crystal & symmetry & system & method & remark & result \\
\hline
surface of amorphous InGaZnO$_{4}$, initially bare, with 3.4 HCl per nm² added & - & recoil ejection of Cl from the surface, 1.16 nm² slab at 0 K, Cl launched along the outward normal from 0.01 Å below the top atom, 1 bond to substrate In & DFT (r2SCAN) & not checked against measurements; a learned potential made the glass & frozen-atom removal energy (to take neutral Cl far away with every atom frozen) 4.05 eV \\
amorphous In-Zn oxide (In:Zn = 1:1) & - & O atom (bonded to 1 In and 3 Zn; 3.24 Å from the defect) at an O vacancy (charge 0; the missing O was bonded to 1 In and 3 Zn; nearest metals In at 1.9 Å, Zn at 2.0 Å, Zn at 2.3 Å, Zn at 2.4 Å and In at 2.9 Å) & HSE06 on r2SCAN geometries & such values missed their lab check; a learned potential made the glass; it may ionize in a larger cell & quadrupole coupling C_Q of ¹⁷O 2.39 MHz \\
molybdenite (MoS$_{2}$) & P6$_{3}$/mmc & N–F complex ($\mathrm{N_{S}}$–$\mathrm{F_{S}}$), 2H polytype, at the measured lattice, charge -1, Cs symmetry, local vibrational mode: the 2nd highest of 5 & DFT (PBEsol) & - & harmonic wavenumber 597 cm-1 \\
isolated Sb adatom on clean β-Si$_{3}$N$_{4}$(0001) & - & - & rev-vdW-DF2 & not checked against measurements; the surface is metastable, as it has a lower form & adsorption energy from the free atom (negative if bound) -3.134 eV \\
α-AlF3 & R-3c & Pb on Al's site, in the growth that favours it most, with chemical potentials relative to the elements of -4.95 eV for Pb and -11.19 eV for Al & r2SCAN with HSE06 band edges & not converged with the cell's size; not checked against measurements & formation energy with Fermi level at valence band top (charge +1) -1.71 eV; formation energy with Fermi level at valence band top (charge 0) 2.52 eV; formation energy with Fermi level at valence band top (charge -1) 7.62 eV; formation energy with Fermi level in mid gap 2.36 eV \\
amorphous HfO2 with 6.7 F per nm² & - & C atom (bonded to 3 H and O) of intact adsorbed MeOH, coverage 0.84 per nm² & PBEsol ΔSCF on r2SCAN+rVV10 geometries & not checked against measurements; one small patch, and a learned potential made the glass; the surface is metastable, as it has a lower form; a bond of the surface opens & core-level C 1s binding-energy shift (relative to C bonded to 3 H and O in gaseous MeOH) 0.09 eV \\
3C polytype of SiC (F-43m) in which titanium substitutes for 1.56% of the silicon atoms (7.6×10²⁰ dopants per cm³) & - & ordered doping, neutral -43m-symmetry centers, lattice parameters constrained to those of the undoped r2SCAN crystal & DFT (r2SCAN) & not checked against measurements & mean nearest-neighbor distance of Ti 1.999 Å; displacement of Ti from the lattice site 0.00 Å; mean nearest-neighbor distance of the replaced atom in the undoped host 1.887 Å \\
a shorted capacitor of polar (Pca21) HfO2 (001) between Ti-ended TiN(111) electrodes & - & 8 cation planes thick, rock-salt TiN strained to fit the film, abrupt single-domain model, polarization counted from cubic fluorite, with 1/2 O removed for each outermost cation at its top interface, at the bottom electrode & spin-polarized r2SCAN+rVV10 on geometries relaxed without spin & the same calculation in r2SCAN+rVV10 missed its lab check; electrons in the film probably pin an interface's barrier; includes any change in the interface's bonding & change in the electron barrier on polarization switching (pointing away from the electrode minus toward it) -0.27 eV \\
bare Mo(110) & - & band of the antisymmetric Mo-N stretch of N bonded to two C and two Mo (mixed with the skeletal bend at N bonded to two C and two Mo; one mode per cell) at the reacting site before the step NMe2* + H* → HNMe2 (earlier: HNMe2 dissociates at a bond to H), 1.1 nm² cell & r2SCAN+rVV10 & such values missed their lab check in r2SCAN+rVV10 & harmonic wavenumber 407 cm-1; harmonic wavenumber with D in place of H 368 cm-1 \\
single adatom of W on Al(111) with one quarter of its top-layer sites taken by Pb & - & - & r2SCAN+rVV10 & the added element's arrangement is assumed & distance to the nearest Al atom (at the easiest hop's saddle) 2.35 Å; height above the clean surface's outermost atom (at the easiest hop's saddle) 0.24 Å; magnitude of its Hirshfeld spin moment (at the easiest hop's saddle) 0.30 μB \\
amorphous In-Zn oxide (In:Zn = 5:1) & - & O atom (bonded to 2 In and 2 Zn; 3.66 Å from the defect) at an O vacancy holding two H (charge 0; as two H on metals; the missing O was bonded to 3 In; nearest metals In at 2.0 Å, In at 2.1 Å, In at 2.2 Å, In at 3.3 Å and Zn at 3.3 Å) & DFT (r2SCAN) & not checked against measurements; a learned potential made the glass; with the core hole its sign may differ & initial-state O 1s binding-energy shift (relative to its element's mean in the defect-free film) -0.34 eV; initial-state O 1s binding-energy shift (relative to the same atom without the defect) -0.30 eV \\
splitting of surface-bound HI into hydrogen and iodine adatoms on the (0001) face of ruthenium already carrying 9.8 CO per square nanometer & - & periodic surface cell of 1.02 square nanometres & rev-vdW-DF2 & not checked against measurements & reaction energy (each species adsorbed separately) -1.69 eV \\